Calculated properties

(001)-oriented lithium indium diphosphate surface in P21, half a plane of O termination above PO, half a plane of O and O by r2SCAN → γ_surf 1.02 J/m^2
(001)-oriented 6H-Ba3CaIr2O9 surface in C2/c, half a plane of BaO3 termination above Ir, BaO3, Ca, BaO3, Ir, BaO3 and Ir by r2SCAN → γ_surf 1.10 J/m^2
CaLaPdAu in Amm2, (100) surface, ending in half a plane of CaPd over LaAu by r2SCAN → γ_surf 1.00 J/m^2
Sc3Ru3As2P in P-62m, (10-10) surface, ending in Sc over As by r2SCAN → γ_surf 1.83 J/m^2
BaCuAgSb2 (barium copper silver antimonide) in P4/nmm, (001) facet, half a plane of Ag termination above Sb by r2SCAN+rVV10 → γ_surf 1.03 J/m^2
(001)-oriented C9H10AgNO3 surface in P21, 2 H termination above O by r2SCAN+rVV10 → γ_surf 0.21 J/m^2
(10-12)-oriented quartz-type boron arsenate surface in P3121, O termination above O and BAsO4 by r2SCAN → γ_surf 0.92 J/m^2
SrAg2NiF6 (strontium silver nickel fluoride) in P21/c, (010) facet, F termination above F and AgF by r2SCAN+U → γ_surf 0.55 J/m^2
ErCoGa5 intermetallic in P4/mmm, (101) facet, half a plane of Er termination above Ga by r2SCAN → γ_surf 1.40 J/m^2
CsTi2Cl7 in P21/m, (001) surface, ending in Cs (out of CsCl3) over 3 Cl (out of CsCl3) and Ti2Cl by r2SCAN+U+rVV10 → γ_surf 0.30 J/m^2
PtN2 in Pa-3, (100) surface, ending in N over Pt by r2SCAN → γ_surf 2.42 J/m^2
InAlW2O8 in P-3m1, (0001) surface, ending in half a plane of In over O by r2SCAN+U → γ_surf 0.18 J/m^2
Ba3Sb4 (barium antimonide) in Fdd2, (130) facet, Sb termination above Sb and 3 Ba by r2SCAN+rVV10 → γ_surf 0.54 J/m^2
BaRhIn2 intermetallic in Cmcm, (010) facet, Ba termination above 2 In by r2SCAN → γ_surf 0.67 J/m^2
YAg2 in I4/mmm, (001) surface, ending in Ag over Y by r2SCAN → γ_surf 1.33 J/m^2
MgZn4S5 in P3m1, (11-20) surface, ending in MgZn4S5 over MgZn4S5 by r2SCAN → γ_surf 0.51 J/m^2
(001)-oriented calcium metatantalate surface in C2/m, half a plane of Ca termination above O by r2SCAN → γ_surf 1.00 J/m^2
(11-20)-oriented Sr3Co(CN)3 surface in P63/m, N (out of SrN) termination above Sr (out of SrN), N (out of SrN), C, Sr (out of SrN) and SrCN by r2SCAN → γ_surf 0.69 J/m^2
SrMg5Ga2 intermetallic in Immm, (100) facet, SrMg5Ga2 termination above SrMg5Ga2 by r2SCAN → γ_surf 0.88 J/m^2
Zr4N5 (zirconium nitride) in C2/m, (101) facet, Zr termination above Zr and 5 N by r2SCAN → γ_surf 1.41 J/m^2
MgWRu2 intermetallic in Fm-3m, (110) facet, MgWRu2 termination above MgWRu2 by r2SCAN → γ_surf 2.64 J/m^2
VCrMnAl intermetallic in F-43m, (110) facet, VCrMnAl termination above VCrMnAl by r2SCAN → γ_surf 2.22 J/m^2
CsSmMnSe3 (cesium samarium manganese selenide) in Cmcm, (011) facet, Mn termination above Se by r2SCAN+rVV10 → γ_surf 0.53 J/m^2
(001)-oriented BaFeSi4O10 surface in P21212, Ba termination above 2 O by r2SCAN+U → γ_surf 0.64 J/m^2